Computed values

hybrid DFT (HSE06) run on Al1 Cs2 H5 [P4/mmm] finished: calculated band gap = 3.2 eV